Calculated properties

SnGe2Si2 [C2/m, #12], (100) surface, 10.1 Å thick hydrogen-passivated film / HSE03 / theoretical smallest direct gap: 1.202 eV
BaNi4Ga6 [P-6m2], neutral Ga vacancy (12-fold site), 33-atom cell, from the pure elements / r2SCAN+rVV10 / formation energy: 1.63 eV
Zn4BeTe5 [R3m, #160], substitutional bismuth impurity at the zinc site (site 3 of 4), site fraction 1/16 / vdW-DF2 (remark: doubtful: it includes the strain energy of another functional's geometry) / substitution energy: 2.59 eV
LaSrSi3 [Cmcm, #63] / PET-MAD-S 1.6 (machine-learned potential) / bulk modulus: 57 GPa
B2 AlRh / MACE-MPA-0 (machine-learned potential) / longitudinal speed of sound in a polycrystal: 6.548 km/s / transverse speed of sound in a polycrystal: 3.606 km/s / elastic Debye temperature: 502.4 K
Pd5Au2Sb [C2/m] / HSE06 hybrid DFT / density of states within about 0.4 eV of the Fermi level: 0.314 states/eV per atom
CoGd2BaO5 [Immm, #71], substitutional nickel impurity at the cobalt site, site fraction 1/4 / r2SCAN meta-GGA / substitution energy: -0.08 eV
CoNb4P [P4/mcc, #124], substitutional tellurium impurity at the phosphorus site, site fraction 1/4 / AM05 / density of states within about 0.4 eV of the Fermi level: 0.864 states/eV per atom